DFT results

HSE06 hybrid DFT predicts that ordered Hf0.75Ti0.25O2 (I-42m) (remark: with a line 88% as strong at 60 cm⁻¹) has a wavenumber of the most intense Raman band calculated with HSE06 of 317 cm-1.
HSE06 hybrid DFT gives Cu3TiO4 (P2/m) (remark: with a line 70% as strong at 421 cm⁻¹) a wavenumber of the most intense Raman band calculated with HSE06 of 802 cm-1.
HSE06+D3 gives IrPTe (Pbca) (remark: with a line 78% as strong at 176 cm⁻¹) a wavenumber of the most intense Raman band calculated with HSE06 of 185 cm-1.
HSE06 hybrid DFT gives SrCdBiH (P4/nmm) (remark: with a line 65% as strong at 748 cm⁻¹) a wavenumber of the most intense Raman band calculated with HSE06 of 96 cm-1.
HSE06 hybrid DFT predicts that orthorhombic perovskite YCoO3 (remark: with a line 82% as strong at 196 cm⁻¹) has a wavenumber of the most intense Raman band calculated with HSE06 of 227 cm-1.